DFT results

According to RPBE, Li<sub>4</sub>TiS<sub>3</sub>O in Cmc2<sub>1</sub>, No. 36 has a conduction-band effective mass of 2.95 m₀.

According to PBEsol, InGaPSb in R3m, No. 160 has a length of lattice vector a of 4.239 Å, a c-axis lattice parameter of 20.74 Å, a D<sub>calc</sub> of 5.205 g/cm3 and an average nearest-neighbor distance ⟨d<sub>NN</sub>⟩ of 2.476 Å.

At the rSCAN level, 1T-hafnium disulfide in P-3m1, No. 164 (+0.75% shear, axes [1-100] and [0001]) shows a computed direct band gap of 2.112 eV.

According to MACE-MPA-0 (machine-learned potential), Ti2Al3C4 in P63/mmc has a mean atomic volume of 11 Å³/atom.